compound & experiment & functional & remark & electron barrier [eV] & hole barrier [eV] \\
\hline
P63/mmc Ti2AlN(0001) on Fm-3m KCl(100), fit 2 & - & r²SCAN+rVV10 with HSE06 band edges & this method failed a lab check: a barrier's change between two metals on one substrate & 1.28 & 5.32 \\
fcc Ag (100)/cubic Li₂AgSb (100) Schottky contact & - & r²SCAN+rVV10 with HSE06 band edges & this method failed a lab check: a barrier's change between two metals on one substrate & 1.01 & -0.344 \\
TiSi₂ (001) (Fddd)/orthorhombic Sr₂PdO₃ (001) Schottky contact & - & r²SCAN+rVV10 with HSE06 band edges & this method failed a lab check: a barrier's change between two metals on one substrate & 0.581 & 1.45 \\
tetragonal NbAs (101)/orthorhombic SrGa₂Te₄ (110) Schottky contact, fit 2 & - & r²SCAN+rVV10 with HSE06 band edges & this method failed a lab check: a barrier's change between two metals on one substrate & 0.352 & 0.495 \\
Fm-3m Ag(111) on I-42d AgAlTe2(110), fit 2 & - & r²SCAN+rVV10 with HSE06 band edges & this method failed a lab check: a barrier's change between two metals on one substrate & 1.02 & 0.943 \\
hexagonal Mg (10-10)/tetragonal Ga₂Te₅ (101) Schottky contact, fit 4 & - & r²SCAN+rVV10 with HSE06 band edges & this method failed a lab check: a barrier's change between two metals on one substrate & 0.578 & 0.917 \\
hexagonal Hf (0001)/hexagonal LaSeF (0001) Schottky contact & - & r²SCAN+rVV10 with HSE06 band edges & this method failed a lab check: a barrier's change between two metals on one substrate & -0.0176 & 2.47 \\
Heusler Co₂MnGe (110)/tetragonal CuAlSe₂ (110) Schottky contact & - & r²SCAN+rVV10 with HSE06 band edges & this method failed a lab check: a barrier's change between two metals on one substrate & 0.452 & 1.86 \\
Pd/Ge (100) Schottky contact & Pd on Ge: Schottky barrier for electrons = 0.463 eV (single crystal, (111) face, 2.5e+15 carriers per cm³, 298 K, Sb-doped n-type, mean of Gaussian distribution over contacts, C-V) & r²SCAN with HSE06 band edges & - & 0.588 & 0.0651 \\
monoclinic Nb₆C₅ (021)/tetragonal AgGaSe₂ (101) Schottky contact & - & r²SCAN+rVV10 with HSE06 band edges & this method failed a lab check: a barrier's change between two metals on one substrate & -0.0319 & 1.42 \\
cubic TaC (100)/orthorhombic SrSi₆N₈ (100) Schottky contact & - & r²SCAN+rVV10 with HSE06 band edges & this method failed a lab check: a barrier's change between two metals on one substrate & 1.99 & 2.45 \\
I4/mmm MoSi2(110) on I4/mmm La2O2Te(103), fit 4 & - & r²SCAN+rVV10 with HSE06 band edges & this method failed a lab check: a barrier's change between two metals on one substrate & 1.27 & 1.34 \\